CoCl* on Co/Si-terminated CoSi(100) precovered with 8.5 Cl*/nm², surface cell area 1.17 nm²
functional: rev-vdW-DF2
remark: the surface itself rearranges; the layer rearranges into a higher form than its reference, and a lower one may exist; an adsorbed state may be short-lived
shortest bond from adsorbate Co to surface Si: 2.26 Å
shortest bond from adsorbate Co to surface Co: 2.56 Å
Co-Cl bond length within the adsorbate: 2.12 Å